[DFT-PBEsol] trigonal titanium cobalt phosphide TiCo₂P₂ [P3̄m1]: V/N = 12.6 Å³/atom
[OFR2] ZrTi6Sn4 [R-3m]: V/N = 18.9 Å³/atom